{"compound": "lone Co adatom on two epitaxial Ag monolayers strained to the in-plane lattice of the underlying Mo(110)", "method": "DFT-PBEsol", "remark": "not checked against measurements; probably depends on the cell's size; the added element's arrangement is assumed", "activation energy for adatom hopping along the easiest direction [eV]": 0.374}
{"compound": "isolated W adatom on Cu(111) with 25% Mg in the top layer", "method": "r2SCAN+rVV10", "remark": "not checked against measurements; functionals disagree on its spin; the added element's arrangement is assumed", "activation energy for adatom hopping along the easiest direction [eV]": 0.871, "adatom–surface atom exchange barrier, Eex [eV]": 0.838}